Simulation summary

Calculations on Chevrel-phase TmMo6S8 with r²SCAN yield an ε″ (interband, 0.5 eV) of 7.9, an ε″ (interband, 0.75 eV) of 3.2, an ε″ (interband, 1 eV) of 2.0, an ε″ (interband, 1.25 eV) of 1.7, an ε″ (interband, 1.5 eV) of 4.1 and an ε″ (interband, 2 eV) of 15.
Calculations on ZrIn3 [No. 139] with r²SCAN yield an ε″ (interband, 3 eV) of 27 and an ε″ (interband, 5 eV) of 9.3.
With r2SCAN+rVV10, we obtain for Ti3SbS8 [R-3m] an ε″ (interband, 0.5 eV) of 0.23, an ε″ (interband, 0.75 eV) of 3.6, an ε″ (interband, 1 eV) of 11, an ε″ (interband, 1.25 eV) of 12, an ε″ (interband, 1.5 eV) of 12 and an ε″ (interband, 2 eV) of 8.7.
Calculations on MgAg2Ga2 [No. 139] with r²SCAN yield an ε″ (interband, 0.5 eV) of 98, an ε″ (interband, 0.75 eV) of 59, an ε″ (interband, 1 eV) of 29, an ε″ (interband, 1.25 eV) of 15, an ε″ (interband, 1.5 eV) of 12 and an ε″ (interband, 2 eV) of 17.
Calculations on ThCr2Si2-type PrNi2As2 with r²SCAN yield an ε″ (interband, 0.5 eV) of 46, an ε″ (interband, 0.75 eV) of 39, an ε″ (interband, 1 eV) of 32, an ε″ (interband, 1.25 eV) of 20, an ε″ (interband, 1.5 eV) of 20 and an ε″ (interband, 2 eV) of 13.
Calculations on Ir4GeSi3 [No. 6] with r²SCAN yield an ε″ (interband, 0.5 eV) of 14, an ε″ (interband, 0.75 eV) of 8.0, an ε″ (interband, 1 eV) of 8.1, an ε″ (interband, 1.25 eV) of 7.5, an ε″ (interband, 1.5 eV) of 7.5 and an ε″ (interband, 2 eV) of 7.9.
Calculations on Ba2Pt4CuSn3 [No. 115] with r²SCAN yield an ε″ (interband, 3 eV) of 8.2 and an ε″ (interband, 5 eV) of 6.0.
With r²SCAN, we obtain for TbPtGe [No. 62] an ε″ (interband, 0.5 eV) of 28, an ε″ (interband, 0.75 eV) of 25, an ε″ (interband, 1 eV) of 20, an ε″ (interband, 1.25 eV) of 16, an ε″ (interband, 1.5 eV) of 18 and an ε″ (interband, 2 eV) of 14.
Calculations on Co6Ge2C [No. 123] with r²SCAN yield an ε″ (interband, 3 eV) of 15 and an ε″ (interband, 5 eV) of 11.
With r²SCAN, we obtain for ZnSiP [No. 12] an ε″ (interband, 0.5 eV) of 0.05, an ε″ (interband, 0.75 eV) of 0.04, an ε″ (interband, 1 eV) of 0.23, an ε″ (interband, 1.25 eV) of 0.78, an ε″ (interband, 1.5 eV) of 0.88 and an ε″ (interband, 2 eV) of 2.5.
With r²SCAN, we obtain for Hf2GeN [P63/mmc] an ε″ (interband, 3 eV) of 14 and an ε″ (interband, 5 eV) of 6.8.
Calculations on Ca2YCu [No. 99] with r²SCAN yield an ε″ (interband, 0.5 eV) of 45, an ε″ (interband, 0.75 eV) of 60, an ε″ (interband, 1 eV) of 31, an ε″ (interband, 1.25 eV) of 21, an ε″ (interband, 1.5 eV) of 14 and an ε″ (interband, 2 eV) of 9.9.
Calculations on LaTh3As4 [Cmmm] with r2SCAN+rVV10 yield an ε″ (interband, 0.5 eV) of 4.9, an ε″ (interband, 0.75 eV) of 1.8, an ε″ (interband, 1 eV) of 1.5, an ε″ (interband, 1.25 eV) of 1.2, an ε″ (interband, 1.5 eV) of 1.2 and an ε″ (interband, 2 eV) of 3.8.
Calculations on Pr2Zn3Ge6 [No. 63] with r²SCAN yield an ε″ (interband, 3 eV) of 23 and an ε″ (interband, 5 eV) of 8.9.
With r²SCAN, we obtain for MgAu5Al [No. 123] an ε″ (interband, 0.5 eV) of 83, an ε″ (interband, 0.75 eV) of 71, an ε″ (interband, 1 eV) of 31, an ε″ (interband, 1.25 eV) of 23, an ε″ (interband, 1.5 eV) of 20 and an ε″ (interband, 2 eV) of 9.4.
Calculations on Ba2Ga7Al [No. 115] with r²SCAN yield an ε″ (interband, 3 eV) of 18 and an ε″ (interband, 5 eV) of 5.7.
With r²SCAN, we obtain for Y2Ru3Ir [No. 194] an ε″ (interband, 3 eV) of 19 and an ε″ (interband, 5 eV) of 7.2.
With r²SCAN, we obtain for RhPdZnAl [P4mm] an ε″ (interband, 0.5 eV) of 37, an ε″ (interband, 0.75 eV) of 29, an ε″ (interband, 1 eV) of 24, an ε″ (interband, 1.25 eV) of 17, an ε″ (interband, 1.5 eV) of 17 and an ε″ (interband, 2 eV) of 13.
With r²SCAN, we obtain for Cu8Ga2Al [C2/m] an ε″ (interband, 0.5 eV) of 60, an ε″ (interband, 0.75 eV) of 38, an ε″ (interband, 1 eV) of 22, an ε″ (interband, 1.25 eV) of 12, an ε″ (interband, 1.5 eV) of 7.7 and an ε″ (interband, 2 eV) of 9.4.
With r²SCAN, we obtain for Sc6SbAs2Te3 [No. 12] an ε″ (interband, 3 eV) of 9.1 and an ε″ (interband, 5 eV) of 8.8.
With r²SCAN, we obtain for Ca3ScAg4 [P4/mmm] an ε″ (interband, 0.5 eV) of 54, an ε″ (interband, 0.75 eV) of 19, an ε″ (interband, 1 eV) of 10, an ε″ (interband, 1.25 eV) of 7.4, an ε″ (interband, 1.5 eV) of 7.1 and an ε″ (interband, 2 eV) of 7.4.
With r²SCAN, we obtain for AgAuSn6 [R-3] an ε″ (interband, 3 eV) of 8.9 and an ε″ (interband, 5 eV) of 2.7.
With r²SCAN, we obtain for Ti4SbAsN2 [No. 187] an ε″ (interband, 0.5 eV) of 49, an ε″ (interband, 0.75 eV) of 38, an ε″ (interband, 1 eV) of 42, an ε″ (interband, 1.25 eV) of 40, an ε″ (interband, 1.5 eV) of 28 and an ε″ (interband, 2 eV) of 21.
Calculations on BaRh2Si2 [Fddd] with r²SCAN yield an ε″ (interband, 3 eV) of 8.4 and an ε″ (interband, 5 eV) of 6.4.